DFT results

formula & system & functional & remark & result \\
\hline
SiCl$_3$N(CH$_3$)$_2$ adsorbed on the Si-terminated (10$\bar{1}$1) surface of hexagonal MoSi$_2$ & - & RPBE//rev-vdW-DF2 & the same calculation in rev-vdW-DF2 missed its lab check & ΔE$_{ads}$ (negative for stable adsorption) 0.32 eV; formation energy against CH$_4$(g), NH$_3$(g), SiH$_4$(g), HCl(g) and H$_2$(g) 0.13 eV \\
TiN(001)/a-Al$_2$O$_3$/TiN(001) stack with an interstitial H & 3.6 Å inside the electrode from interface 2, 8.6×10¹³ per cm² & GGA-PBEsol & one site in one model; its own relaxation would lower it; not checked against measurements & E$_{form}$ (E$_F$ = electrode Fermi level, μ referenced to molecular H$_2$) 2.12 eV \\
single W atom on freestanding pristine monolayer InSe & - & rev-vdW-DF2 on r2SCAN+rVV10 geometries & not checked against measurements & trans-sheet penetration energy barrier measured from the deepest adsorption or binding site 2.61 eV \\
gas-phase reaction IrH(PF3)4 → IrH(PF3)3 + PF3 & - & a collision-limit estimate on CCSD(T)//PBE0-D3(BJ) & not checked against measurements & upper-limit estimate of log10(k$_∞$ / s⁻¹) at T = 200 °C 2.7; upper-limit estimate of log10(k$_∞$ / s⁻¹) at T = 300 °C 5.8; upper-limit estimate of log10(k$_∞$ / s⁻¹) at T = 400 °C 8.0 \\
tetragonal P42/nmc phase of Hf$_{0.5}$Zr$_{0.5}$O$_2$ with Mo substituting on 12.5% of the cation sublattice, charge-balanced by vacancies on 6.25% of the cation sites & stress-free, one quasi-random Zr14Hf12Mo4O64 cell & r2SCAN+rVV10 & not checked against measurements; the tetragonal cell is distorted, and is tetragonal only on average & pseudocubic short-axis length 5.064 Å; intermediate-length cell edge in the pseudocubic setting 5.072 Å; longest pseudocubic axis 5.254 Å \\
dissociative attachment process e + CF$_3$CF=CH$_2$ → H⁻ + CF$_3$CFCH in the gas phase & parent molecule: 2,3,3,3-tetrafluoropropene & ωB97M-V//ωB97X-D3(BJ) & not checked against measurements & thermochemical reaction threshold ΔE(0 K) 4.18 eV \\
amorphous InGaZnO4 of low density (5.24 g/cm³) & In atom (bonded to 5 O; 3.47 Å from the defect) at interstitial H (charge -1; as a hydroxyl; nearest metals Zn at 2.4 Å, Zn at 2.4 Å, Ga at 2.6 Å, In at 2.9 Å and In at 3.5 Å) & r²SCAN & such values missed their lab check, which had only other elements; a learned potential made the glass; it may ionize in a larger cell; metals trap two of the electrons, and in HSE06 such forms are almost never as stable as charge +1 & ¹¹⁵In quadrupolar coupling constant C_Q -403 MHz; η (EFG) 0.50 \\
bare RuAl(110) & O atom (bonded to C; one of 2 alike) of intact adsorbed W(CO)6, coverage 1.00 per nm² & RPBE ΔSCF on r2SCAN+rVV10 geometries & its lab check passed, but had no case like this; at best metastable, as a reacted form is lower; a charge-transfer final state, so the main line may lie higher & O 1s core-level binding energy relative to E$_F$ (calibrated against one experimental peak) 532.36 eV \\